Calculated properties

the gas-phase protolysis WH2Cl3 + H2 → WH3Cl2 + HCl; r²SCAN-D4//ωB97X-D3(BJ) (remark: the same calculation in ωB97M-V missed its lab check on activation energies; the saddle lies below the separated products; a structure keeps a stray imaginary mode; strong spin-orbit coupling is left out); activation enthalpy at 298 K relative to the separated reactants on the doublet surface 86.7 kJ mol⁻¹
TiRu (Pm-3m), Ir dopant on a Ru site (IrRu); RPBE on r²SCAN geometries (remark: not checked against measurements); heat of solution of iridium (references: bulk Ir and bulk Ru) -0.40 eV
HCOOH* → CHOH* + O* on acac-precovered Ir(211) (1.6 acac/nm²), 1.82 nm² cell, acac: acetylacetonate; optB88-vdW//rev-vdW-DF2 (remark: the same calculation in rev-vdW-DF2 missed its lab check on clean surfaces' barriers; the layer has a lower arrangement that the search missed; counts from the reactant's rearranged layer; the top may be too high, as its layer is in a higher form than the reactant's; the search may have missed a lower arrangement of the layer); reverse barrier height, E$_b$,rev, from products at infinite separation on the surface 1.33 eV
Zn$_7$MgSe$_8$ (F-43m), As dopant on a Zn site (AsZn), ordered alloy, Wyckoff position 4b, coordinated by 4 Se at an average distance of 2.47 Å; DD-RSH-CAM; E$_{ZPL}$ (hole capture, initial charge 0) 2.12 eV; lattice relaxation energy for hole capture by the 0 charge state 0.86 eV; ⟨ħω⟩ (h⁺ capture, initial q = 0) 14 meV; lower-bound Huang-Rhys factor for capture of a hole by the defect with charge 0 60.8; classical barrier for nonradiative hole capture in charge state 0 0.46 eV; free-to-bound emission peak (radiative hole capture, initial q = 0) 1.26 eV
a-In–Ga–Zn–O with cation ratio In:Ga:Zn = 5:1:6, Zn atom (bonded to 4 O; 2.20 Å from the defect) at an O vacancy (charge +2; the missing O was bonded to 2 In and 2 Zn; nearest metals Zn at 2.2 Å, In at 2.2 Å, Zn at 2.6 Å, In at 2.6 Å and Ga at 3.3 Å); DFT-r2SCAN (remark: such values missed their lab check; a learned potential made the glass); C_Q(⁶⁷Zn) -25.6 MHz; asymmetry parameter of the nuclear quadrupole interaction 0.05
bare Mo(110), band of the C-C stretch of CH3 bonded to C (mixed with the C-C stretch of C bonded to three C and Ru; the lower in wavenumber of 2 such; one mode per cell) at the reacting site after the step Ru(dmbd)(CO)3 → Ru(dmbd)(CO)2* + CO* (dmbd = 2,3-dimethylbutadiene), 1.1 nm² cell; r²SCAN+rVV10 (remark: not checked against measurements; the product may have lower forms); out-of-plane IR intensity per cell 2.0 km/mol
A-type La$_2$O$_3$, Cu dopant on a La site (CuLa), total magnetization (μB): 2 for q = +2, 1 for q = +1; DFT-HSE06 (remark: it has rearranged away from the named sites; the same atoms are lower as another defect; from an extrapolated curve; such values missed their lab check); E(q = +2, R$_{eq}$ of q = +1) − E(q = +2, R$_{eq}$ of q = +2) 0.94 eV; S (q = +2, from the q = +1 geometry) 36
single extra Ir atom in B- and P-containing silicate glass (BPSG) with 3 B and 2 P per 14 Si, charge state q = +2, electron chemical potential at midgap, average over the cells' most stable sites; DFT-r2SCAN (remark: not checked against measurements; the glass is a bond-switching model); heat of solution relative to bulk Ir 7.04 eV; dissolution energy with respect to a free Ir atom -0.07 eV